Hf6TaC7 [R-3m, #166] by PBE -> density 12.85 g cm⁻³, mean nearest-neighbour distance 2.297 Å, cell parameter a 3.266 Å, c-axis length 56.05 Å, average distance from the Ta site to its 6 nearest neighbors 2.266 Å
GeSc2Se2Te2 [I-4m2, #119], -1% equibiaxial strain in (001) by PBEsol (remark: doubtful: the gap is so narrow that the bands may be crossed or inverted) -> theoretical bandgap energy 0.13 eV
SnSSe [P21/m, #11], +1.6% (100) biaxial strain, out-of-plane dimension fixed by B3PW91 -> theoretical minimum direct energy gap 2.076 eV
Au2CuSn3 [P-3m1, #164], +0.75% [0001] uniaxial strain by PET-OMat-S (machine-learned potential) -> strain energy per atom 0.325 meV atom⁻¹, stress along the uniaxial loading direction (positive for tension) 0.592 GPa
Mo4S4Se3Te [P3m1, #156], +2.25% equibiaxial strain in (0001) by PET-OMAD-S+D3(BJ) (machine-learned potential) -> volume 18.5 Å³/atom
In5AlN6 [Cm, #8], +1.5% [100] uniaxial strain by PBEsol -> volume 14.7 Å³/atom
Sr2TiVO6 [P4/mmm, #123] by HSEsol -> magnetic moment per atom 0.10 Bohr magnetons per atom
Fe3AlB [Pm-3m], on the lattice of Ti3AlB by PBE -> mean nearest-neighbour distance 2.312 Å, average distance from the Fe site to its 2 nearest neighbors 2.135 Å
ordered Zr0.5Ti0.5O2 [Cmmm, #65], +1% equibiaxial strain in (001) by PBE (remark: doubtful) -> electron effective mass m* 0.94 m_0
CsFeHfF7 [Cmcm] by PBE+U -> volume 15.9 Å³/atom
SnWO5 [I4mm, #107] by PBE -> volume 19.1 Å³/atom
CuCo2 [P-6m2] by MACE-MPA-0 (machine-learned potential) -> bulk elastic modulus 169 GPa